Relaxed structures from a DFT study of Al on Ga's site next to Cd on Ga's site in GaN (P63mc)

They can include metastable forms, forms that only their symmetry keeps from distorting, and reference structures, such as a clean host or a free molecule. Many lattices were held, and may come from another functional. Learned potentials proposed many of the starting structures, and made any amorphous part.

A supercell with the defect (1 Al, 1 Cd, 76 Ga and 78 N atoms, net moment 1 μB), relaxed in HSE06:
156
Lattice="11.1438 -2.7574 5.1846 -1.592 -8.2721 10.3692 6.3679 -5.5148 -10.3692" pbc="T T T"
N 7.956 -6.435 -8.413
Ga 6.365 -7.356 -7.778
N 6.367 -7.354 -5.823
N 12.747 -7.358 -5.824
N 9.547 -7.343 -5.822
N 4.768 -4.607 -5.821
Ga 6.363 -9.192 -5.186
Ga 9.538 -9.175 -5.183
Ga 11.155 -6.451 -5.185
Ga 4.773 -6.448 -5.183
Ga 7.959 -6.434 -5.184
N 6.37 -9.19 -3.231
N 9.547 -9.186 -3.23
N 12.737 -9.192 -3.233
N 15.919 -9.193 -3.229
N 4.781 -6.427 -3.231
N 7.956 -6.423 -3.23
N 11.148 -6.438 -3.231
N 3.184 -3.675 -3.231
N 6.365 -3.631 -3.207
Ga 4.78 -10.107 -2.589
Ga 7.962 -10.112 -2.593
Ga 11.142 -10.106 -2.595
Ga 14.325 -10.117 -2.596
Ga 6.371 -7.351 -2.593
Ga 12.738 -7.355 -2.594
Ga 15.921 -7.355 -2.596
Ga 9.551 -7.347 -2.597
Ga 4.777 -4.588 -2.589
Ga 7.959 -4.582 -2.589
N 6.371 -12.872 -0.645
N 4.783 -10.106 -0.633
N 7.964 -10.111 -0.639
N 11.146 -10.108 -0.643
N 14.327 -10.113 -0.639
N 12.738 -7.353 -0.64
N 3.191 -7.35 -0.647
N 6.373 -7.35 -0.639
N 9.556 -7.348 -0.647
N 4.773 -4.594 -0.64
N 7.959 -4.589 -0.638
N 11.144 -4.599 -0.639
N 3.18 -1.837 -0.636
Ga 4.782 -11.952 -0.017
Ga 7.963 -11.956 -0.01
Ga 11.139 -11.942 0.011
Ga 14.328 -11.949 0.009
Ga 6.377 -9.186 -0.002
Ga 9.559 -9.186 -0.012
Ga 12.736 -9.192 -0.002
Ga 4.776 -6.43 -0.01
Ga 7.968 -6.428 -0.011
Ga 11.146 -6.436 0
Ga 14.323 -6.435 0.003
Ga 3.181 -3.675 0.001
Ga 6.363 -3.678 0.007
Ga 9.553 -3.682 0.011
Ga 1.591 -0.921 0.002
N 4.777 -11.96 1.937
N 7.961 -11.968 1.934
N 3.175 -9.183 1.937
N 9.567 -9.184 1.933
N 12.74 -9.19 1.95
N 4.76 -6.423 1.934
N 7.974 -6.426 1.934
N 9.551 -14.712 1.957
N 11.14 -11.946 1.961
N 14.333 -11.946 1.962
N 6.377 -9.187 1.963
N 1.589 -6.433 1.957
N 11.147 -6.434 1.954
N 3.177 -3.673 1.953
N 6.368 -3.681 1.958
N 9.557 -3.678 1.961
Ga 4.77 -10.113 2.518
Ga 6.371 -12.868 2.589
Ga 9.553 -12.874 2.595
Ga 12.735 -12.871 2.584
Ga 7.991 -10.13 2.567
Ga 11.148 -10.107 2.594
Ga 14.33 -10.106 2.589
Ga 9.551 -7.354 2.588
Ga 12.736 -7.354 2.593
Ga 3.184 -7.348 2.59
Ga 6.367 -7.317 2.568
Ga 1.587 -4.594 2.591
Ga 4.77 -4.591 2.593
Ga 7.963 -4.595 2.595
Ga 11.147 -4.597 2.596
Ga 3.182 -1.837 2.593
Ga 6.37 -1.841 2.591
N 14.333 -15.618 4.541
N 6.369 -12.866 4.55
N 9.578 -12.904 4.546
N 12.742 -12.871 4.54
N 4.57 -10.226 4.457
N 8.119 -10.224 4.468
N 1.579 -10.11 4.546
N 11.179 -10.113 4.546
N 9.547 -7.357 4.545
N 12.736 -7.351 4.546
N 6.349 -7.158 4.468
N 1.586 -4.591 4.546
N 4.754 -4.554 4.545
N 7.976 -4.569 4.546
N 11.146 -4.597 4.549
N 3.182 -7.346 4.55
Ga 12.741 -14.706 5.181
Ga 4.773 -12.001 5.218
Ga 7.994 -11.979 5.183
Ga 11.15 -11.954 5.178
Ga 14.326 -11.943 5.166
Ga 3.135 -9.161 5.22
Cd 6.416 -9.162 5.224
Ga 9.579 -9.206 5.178
Ga 12.75 -9.188 5.187
Ga 1.587 -6.426 5.184
Ga 4.766 -6.389 5.182
Ga 7.962 -6.407 5.179
Ga 11.14 -6.437 5.184
Ga 6.37 -3.676 5.179
Ga 9.561 -3.665 5.184
N 12.739 -14.704 7.14
N 7.963 -11.953 7.14
N 11.144 -11.949 7.137
N 9.539 -9.198 7.139
N 1.598 -6.439 7.139
N 4.774 -6.428 7.139
N 7.948 -6.443 7.139
N 11.135 -6.438 7.139
N 3.22 -9.215 7.164
N 6.312 -9.223 7.372
Ga 9.553 -12.872 7.775
Ga 12.735 -12.865 7.771
Ga 1.596 -10.111 7.783
Al 4.76 -10.118 7.826
Ga 7.953 -10.121 7.812
Ga 11.137 -10.11 7.775
Ga 0.004 -7.355 7.774
Ga 3.195 -7.357 7.781
Ga 6.354 -7.352 7.812
Ga 9.541 -7.359 7.774
N 4.752 -10.125 9.723
N 11.143 -10.108 9.732
N 3.189 -7.356 9.731
N 9.548 -7.353 9.732
N 7.972 -10.119 9.764
N 6.365 -7.338 9.765
Ga 6.356 -9.198 10.349
Ga 11.129 -11.943 10.371
Ga 3.181 -9.195 10.376
Ga 9.553 -9.188 10.379
N 11.15 -11.95 12.323
N 6.365 -9.194 12.315
N 9.557 -9.188 12.331
Ga 7.958 -10.108 12.954
